{"compound": "intermediate formed when HfI4 undergoes gas-phase ligand exchange with Al(C2H5)3 to yield Hf(C2H5)I3 and Al(C2H5)2I", "system": "spin singlet, original and newly formed bonds coexisting", "method": "ωB97X-D3(BJ)", "d(Al–I) for the bond formed by the reaction [Å]": 2.59, "Mayer bond index of the Al-I bond that the reaction creates": 0.72}